DFT results

BaYIn2 (space group No. 123)
functional: r2SCAN
rigidity modulus: 18.3 GPa
tensile modulus: 47.4 GPa
Poisson ratio: 0.30
ρ: 5.91 g/cm3
B: 39.3 GPa
universal elastic anisotropy index: 5.1

Os3AlSi2 (space group No. 123)
functional: r2SCAN
unscreened intraband plasma energy: 6.61 eV
unscreened plasma energy (minimum over polarisation directions): 6.36 eV
lowest volume plasmon energy Ep: 1.79 eV
extent of the optically clear region above the plasmon energy: 0.00 eV
total solar absorptance of an opaque surface: 43 %
visible light transmittance of a 10 nm film: 60 %

SrLa2PtO6 (space group P21/c)
functional: r2SCAN
r²SCAN energy gap without spin-orbit interaction: 2.60 eV

RbCeVO5 (space group C2/c)
functional: r2SCAN
calculated smallest direct gap: 2.28 eV

La3YIn (space group No. 63)
functional: r2SCAN
average volume per atom: 32.5 Å^3/atom

Fe6IrPt (space group No. 123)
functional: r2SCAN
average volume per atom: 12.9 Å^3/atom

Ca5Pd6Sn6 (space group No. 229)
functional: r2SCAN
stiffness coefficient c11: 131 GPa
stiffness coefficient c12: 36.2 GPa
stiffness coefficient c44: 28.2 GPa

Ti8In4CN3 (space group No. 164)
functional: r2SCAN
ε″ (interband, 0.5 eV): 46
ε″ (interband, 0.75 eV): 33
ε″ (interband, 1 eV): 28
ε″ (interband, 1.25 eV): 25
ε″ (interband, 1.5 eV): 24
ε″ (interband, 2 eV): 22

Zn4Al5 (space group No. 139)
functional: r2SCAN
principal EFG component Vzz at the Zn site: -0.41 ×10²¹ V/m²
EFG asymmetry parameter η at the Zn site: 0.54
unsigned quadrupole coupling constant (QCC) of Zn: 1.20 MHz
position of the highest-frequency peak in the zinc NQR spectrum: 0.341 MHz

GeIrSe (space group No. 14)
functional: HSE06
calculated smallest direct gap: 1.66 eV
calculated Eg (with SOC): 1.43 eV
calculated smallest direct gap including spin–orbit coupling (SOC): 1.61 eV

Sc2Pt4GaSi3 (space group No. 115)
functional: r2SCAN
unsigned quadrupole coupling constant (QCC) of Ga: 13.6 MHz
position of the highest-frequency peak in the gallium NQR spectrum: 6.81 MHz

HgGa2I2 (space group R-3m)
functional: r2SCAN+rVV10
m* of holes parallel to the (001) plane: 0.67 m_e
mh* (∥ c): 0.72 m_e

Ca3Ni4Sn4 (space group No. 217)
functional: r2SCAN
unscreened intraband plasma energy: 2.70 eV
lowest volume plasmon energy Ep: 12.83 eV
plasmonic quality factor −ε1/ε2 at 633 nm: 0.07
total solar absorptance of an opaque surface: 46 %
visible light transmittance of a 10 nm film: 30 %
⟨ε2^inter⟩ (800–2500 nm): 31

Y3CuSn2 (space group No. 62)
functional: r2SCAN
number of electrons in occupied 5p states per Sn atom: 3.3
occupied Sn 5p band center relative to the Fermi level: -2.16 eV

FeCuAl2 (space group No. 123)
functional: r2SCAN
principal EFG component Vzz at the Fe site: -1.43 ×10²¹ V/m²
EFG asymmetry parameter η at the Fe site: 0.00
principal EFG component Vzz at the Cu site: 2.47 ×10²¹ V/m²
EFG asymmetry parameter η at the Cu site: 0.00
unsigned quadrupole coupling constant (QCC) of Cu: 13.2 MHz
position of the highest-frequency peak in the copper NQR spectrum: 6.58 MHz

LuPo (space group No. 225)
functional: r2SCAN+rVV10
ħω_p: 5.68 eV
RMS Fermi velocity: 7.38 ×10⁵ m/s
product of resistivity and mean free path: 12.1 ×10⁻¹⁶ Ω m²

AgPt(SO4)2 (space group No. 12)
functional: r2SCAN
effective mass of electrons: 3.50 m_e

Pt8Si (space group No. 139)
functional: r2SCAN
rigidity modulus: 48.1 GPa
tensile modulus: 136 GPa
Poisson ratio: 0.41
ρ: 19.6 g/cm3
B: 267 GPa
universal elastic anisotropy index: 1.9

Sc5InGa6 (space group Immm)
functional: r2SCAN
shortest Sc–Ga distance: 2.88 Å
NN Ga–Ga separation: 2.89 Å
shortest Sc–In distance: 2.92 Å

paraelectric CsH2PO4
functional: HSE06
calculated Eg: 7.09 eV

Fe4Ni2GeSi (space group No. 115)
functional: r2SCAN
d ln M/d ln V: 0.60
B: 197 GPa

Co3Rh (space group No. 25)
functional: r2SCAN
Co 3d projected DOS at the Fermi level (states/eV per Co atom): 0.61
Rh 4d projected DOS at the Fermi level (states/eV per Rh atom): 0.41

SrCrIn5 (space group No. 123)
functional: r2SCAN
density of states at the Fermi level: 0.38 per eV per atom

RbRh4O8 (space group No. 12)
functional: HSE06
largest absolute integrated magnetization in any Rh atomic sphere: 0.36 Bohr magnetons
largest absolute integrated magnetization in any O atomic sphere: 0.30 Bohr magnetons

Ta3Mo7 (space group No. 12)
functional: r2SCAN
ε″ (interband, 3 eV): 20
ε″ (interband, 5 eV): 19

Zr2Ag2GeSiAs2 (space group No. 115)
functional: r2SCAN
number of electrons in occupied 4d states per Zr atom: 3.1
occupied Zr 4d band center relative to the Fermi level: -2.91 eV
number of electrons in occupied 4d states per Ag atom: 9.8
occupied Ag 4d band center relative to the Fermi level: -5.52 eV
number of electrons in occupied 4s states per Ge atom: 1.4
occupied Ge 4s band center relative to the Fermi level: -8.93 eV

Ca2Cu(PO4)2 (space group No. 2)
functional: r2SCAN
bulk modulus: 69 GPa

Eu2AlTiO6 (space group P21/c)
functional: r2SCAN
number of electrons in occupied 5d states per Eu atom: 1.0
occupied Eu 5d band center relative to the Fermi level: -4.78 eV
number of electrons in occupied 4f states per Eu atom: 6.6
occupied Eu 4f band center relative to the Fermi level: -0.73 eV
number of electrons in occupied 3p states per Al atom: 0.6
occupied Al 3p band center relative to the Fermi level: -5.99 eV

K2GePoO6 (space group No. 146)
functional: r2SCAN
r²SCAN energy gap without spin-orbit interaction: 1.95 eV

RbLiPuTe3 (space group No. 63)
functional: r2SCAN+rVV10
net spin moment: 0.00 Bohr magnetons per atom

Li2Tl3Br5 (space group Immm)
functional: r2SCAN+rVV10
avg. Bader charge (Li): 0.90 e
avg. Bader charge (Tl): 0.69 e
avg. Bader charge (Br): -0.77 e

FrBa2Co2F9 (space group No. 160)
functional: r2SCAN+U
formation enthalpy: -3.22 eV/atom